| compound | space group | system | functional | remark | density of states within about 0.4 eV of the Fermi energy [states/eV per atom] |
|---|---|---|---|---|---|
| Ti<sub>3</sub>ZrN<sub>2</sub> | #38 | - | DFT (PBEsol) | - | 0.534 |
| Al<sub>3</sub>NiRh<sub>2</sub>TiHf<sub>2</sub> | #38 | In<sub>Al</sub> center (10-fold site), sublattice concentration 1/9 | DFT (PBEsol) | - | 0.520 |
| CuPd<sub>7</sub> | #225 | V<sub>Pd</sub><sup>×</sup> center (next to 2 Cu and 10 Pd), supercell of 32 atoms | DFT (r2SCAN) | doubtful | 1.330 |
| ZnCu<sub>4</sub>Sr<sub>2</sub>Si<sub>3</sub> | #21 | - | DFT (PBEsol) | - | 0.402 |